According to HSE06 hybrid DFT, the oxygen 1s core state in tetragonal vanadium(IV) oxide (VO$_{2}$) (P4/ncc) has an E$_{B}$ referred to the valence-band maximum (VBM) of 527.79 eV.